Simulation summary

formula	theory	remark	Δ<sub>r</sub>E for separately adsorbed species [eV]
reaction Mo((CH3)3CN)2(N(CH3)2)* → Mo((CH3)3CN)(N(CH3)2)* + (CH3)3CN* on Mo(110)	r²SCAN+rVV10//rev-vdW-DF2	this method puts whole depositions too far uphill	-1.12
elementary step CH<sub>3</sub>C(C)C(C)CH<sub>2</sub>* + O* → CH<sub>2</sub>C(C)C(C)CH<sub>2</sub>* + OH* on Ru(10-15)	r²SCAN+rVV10//rev-vdW-DF2	not checked against measurements	0.20